According to PBEsol, BaMgCu2Al2 (P-3m1) has a bulk modulus B0 of 55 GPa.

At the r²SCAN level, ordered KAlSe1.5S0.5 (P1) shows an average volume per atom of 33.2 Å³/atom.